First-principles data

rhombohedral CaSc2MgAu4 (R-3m) was studied in r²SCAN, where its reflectance (λ = 450 nm) equals 43 %, its reflectance (λ = 550 nm) equals 52 %, its reflectance (λ = 633 nm) equals 56 % and its reflectance (λ = 650 nm) equals 55 %. Within r²SCAN, AlB2-type vanadium diboride is found to have a reflectance (λ = 450 nm) of 50 %, a reflectance (λ = 550 nm) of 47 %, a reflectance (λ = 633 nm) of 60 % and a reflectance (λ = 650 nm) of 63 %.